Within HSE06, an O vacancy with 2 N in place of 2 O beside it near the interface of amorphous Al2O3 on bixbyite In2O3(001) (0.0 Å into the bixbyite In2O3 from interface 1) (remark: one site in one model; a metastable level; the defect moves or rebonds away from this site; includes a wider rearrangement of the stack; this method missed its lab check) is found to have a transition level above valence band of bixbyite In2O3 (+1/0) of 1.72 eV.